Q: What does r²SCAN molecular dynamics give for one impact of a neutral 25 eV Xe atom on clean Si(100) (p(2×2), buckled dimers) (incident along the normal, on a line that passes 1.79 Å from Si at the top and 0.84 Å from Si 1.4 Å below the top, slab at 0 K, depths below the host's highest atom, negative above it) (remark: one trajectory, not a mean)?
A: The kinetic energy of the projectile (at 64.5 fs) is 14.22 eV, the kinetic energy of the projectile (at 70.3 fs) is 12.26 eV, the kinetic energy of the projectile (at 223.3 fs) is 0.21 eV, the kinetic energy of the projectile (at 433.3 fs) is 1.26 eV, the kinetic energy of the projectile (at 601.3 fs) is 1.57 eV and the kinetic energy of the projectile (at 787.3 fs) is 2.12 eV.

Q: What does RPBE//r²SCAN+rVV10 give for the etch step (*CH2)2(*O)SiF + HF(g) + NH3(g) → (*CH2)(*O)SiF2 + *CH3 + NH3(g) (HF breaking the Si-C back bond, with NH3 as the proton's relay; CH2 in place of two of the site's O neighbours) on α-cristobalite SiO2(101) with 4.9 single silanols per nm² (1.63 nm² cell) (remark: not checked against measurements)?
A: The reaction energy (from the separated reactants to the separated products) is -0.28 eV, the reaction energy (from the separated reactants to the adsorbed products, before desorption) is -0.21 eV and the desorption energy of the gaseous product is -0.07 eV.

Q: What does r2SCAN give for an H atom (of a hydroxyl; nearest O at 1.002 and 1.71 Å; its O has Zn at 1.90 Å (which has 4 O), Zn at 2.03 Å (4 O), In at 2.35 Å (5 O)) at interstitial H (charge +1; as a hydroxyl; nearest metals Zn at 2.5 Å, Zn at 2.5 Å, In at 2.7 Å, In at 3.0 Å and In at 3.0 Å) in amorphous In-Zn oxide (In:Zn = 1:1) (remark: such values missed their lab check, which had only other elements; a learned potential made the glass)?
A: The quadrupole coupling C_Q of ²H is 0.187 MHz and the field-gradient asymmetry η is 0.01.

Q: What does G0W0@ωB97X-D3(BJ)//ωB97X-D3(BJ) give for gaseous TaCl5(py) (name: pentachloro(pyridine)tantalum) (remark: not checked against measurements)?
A: The binding energy of occupied level 13 (counted from the highest, with levels of like energy grouped) is 14.2 eV, the binding energy of occupied level 14 (counted from the highest, with levels of like energy grouped) is 15.0 eV, the binding energy of occupied level 15 (counted from the highest, with levels of like energy grouped) is 15.8 eV, the binding energy of occupied level 16 (counted from the highest, with levels of like energy grouped) is 17.1 eV, the binding energy of occupied level 17 (counted from the highest, with levels of like energy grouped) is 17.3 eV and the binding energy of occupied level 18 (counted from the highest, with levels of like energy grouped) is 18.9 eV.